Crystal  Symmetry  Case  Method  ΔE_f [eV atom⁻¹]  measured
CoErGe  P6₃mc  -  r2SCAN  -0.60  -
BaCu₃  P-3  NSP calculation  r2SCAN  0.06  -
Co2NbTe6  P-3m1  -  r2SCAN+rVV10  -0.28  -
As₂BaSn₂  P4₂mc  -  r2SCAN+rVV10  -0.62  -
CuTa2Se4  F-43m  -  r2SCAN+rVV10  -0.68  -
La₃Mn₂N₆  I4/mmm  -  r2SCAN  -1.12  -
alpha-sodium trioxovanadate(V)  -  -  r2SCAN  -2.50  formation enthalpy -1151 kJ/mol, or -2.3868 eV/atom (298 K)
LaSiSr₂  I4/mmm  -  r2SCAN  -0.22  -
B₃Y₇  Cmcm  -  r2SCAN  -0.21  -
AuBa  Fm-3m  -  r2SCAN  -0.76  -
AlN₅Ni₂Zr₂  Pc  -  r2SCAN  -1.04  -
CaNTeY  R3m  -  r2SCAN+rVV10  -1.58  -
YAu4P2F  Pm  -  r2SCAN+rVV10  -0.98  -
Cu₃Sb₄Ti₃  P3m1  -  r2SCAN+rVV10  -0.32  -
CaSn3Te4  Pm-3m  -  r2SCAN+rVV10  -0.69  -
FePV  Pnma  -  r2SCAN  -0.71  -